Simulation summary

Compound & System & Theory & Atomic-sphere magnetic moment of the SiF group at t = 8.8 fs [μB] & Atomic-sphere magnetic moment of the SiF group at t = 19.3 fs [μB] & Atomic-sphere magnetic moment of the SiF group at t = 29.8 fs [μB] & Atomic-sphere magnetic moment of the SiF group at t = 44.8 fs [μB] & Atomic-sphere magnetic moment of the SiF group at t = 59.8 fs [μB] & Atomic-sphere magnetic moment of the SiF group at t = 77.8 fs [μB] \\
\hline
Si0.5Ge0.5(100)-(2×1) with one H per dimer atom and 0.8 F per nm² substituted for H & recoil ejection of SiF from the surface, 8.598 eV recoil along the outward surface normal applied to SiF as a unit, 2 Si-Si and 1 Si-Ge surface bonds, Si 1.57 Å beneath the topmost atom, 1.22 nm² supercell, T = 0 K, single MD trajectory & r²SCAN molecular dynamics & 0.00 & 0.00 & 0.01 & 0.01 & 0.00 & 0.00 \\